Calculations on the solute Sb on the (111) surface of Cu (space group Fm-3m) (unreconstructed, with the A step (close-packed, with a square microfacet), on the vicinal (557) surface with terraces 12.4 Å wide, one Sb per 7.6 Å of step) with r2SCAN+rVV10 on rescaled PBEsol geometries (remark: this method missed its lab check) yield a step binding energy (most stable step site vs. most stable terrace site, positive if the step is favored) of 0.45 eV, a step energy change Δβ per unit length (Sb moved from terrace to step) of -59 meV/Å, a log10 of the step-to-terrace site occupancy ratio (most stable site of each, dilute Boltzmann estimate at 25 °C) of 7.5, a log10 of the step-to-terrace site occupancy ratio (most stable site of each, dilute Boltzmann estimate at 200 °C) of 4.7 and a log10 of the step-to-terrace site occupancy ratio (most stable site of each, dilute Boltzmann estimate at 400 °C) of 3.3.